Computed values

Sr2HfTiO6 [Amm2] was studied in DFT (PBEsol), where its lattice constant a equals 7.920 Å, its lattice constant b equals 5.695 Å, its lattice constant c equals 5.738 Å, its density equals 6.385 g/cm³, its mean distance to the nearest neighbour equals 2.072 Å and its shortest distance from Sr to its first shell of neighbours equals 2.645 Å.

Measurements on Ag (Fm-3m) at ambient pressure find a plasma energy of 9.2 eV (Drude fit with constant interband permittivity). Ag (silver) (at 2.5 gigapascals) was studied in vdW-DF, where its density of states within about 0.2 eV of the Fermi level equals 0.274 states/eV per atom, its mean Fermi velocity equals 14.19 10⁵ m/s, its Drude plasma energy (mean over directions) equals 9.027 eV and its resistivity times mean free path, ρλ (mean over directions) equals 8.855 10⁻¹⁶ Ω m².

K2TaNbO6 [P4mm, No. 99] (+2% (001) biaxial strain) was studied in DFT (r2SCAN) (remark: doubtful), where its hole mass (harmonic mean over directions) equals 1.504 m_e.

Nb3VO8 [P2/m, No. 10] was studied in SevenNet-0 (machine-learned potential), where its bulk modulus equals 148 GPa.